First-principles data

* NbSSe, two-dimensional crystal: WC (remark: doubtful) work function 5.73 eV